crystal  space group  case  functional  remark  low-field Hall coefficient R_0 for H ∥ a at T = 295 K [×10⁻¹⁰ m³/C]  ordinary weak-field Hall coefficient at 295 K with the field along the c axis (negative for electron-like carriers) [×10⁻¹⁰ m³/C]  ordinary ⟨R_H⟩ (295 K, B → 0, orientation average) [×10⁻¹⁰ m³/C]
InNiLa  P6̄2m, #189  r²SCAN geometry  PBEsol + Boltzmann transport with a constant relaxation time  the same calculation in r2SCAN missed its lab check on Hall coefficients for a constant mean free path; so anisotropic that a polycrystal's value can lie far from the mean  3.05  7.17  4.42